Q: What does WC give for W substituting for Ir in L12 TiIr3 (Pm-3m) (16.7% W)?
A: The density of states within about 0.4 eV of the Fermi level is 0.827 states/eV per atom.

Q: What does MS-B86bl give for a neutral C interstitial (C<sub>i</sub>) in Sn<sub>2</sub>CuAu<sub>8</sub> (Immm) (calculated in a cell of 33 atoms)?
A: The density of states within about 0.4 eV of the Fermi level is 0.305 states/eV per atom.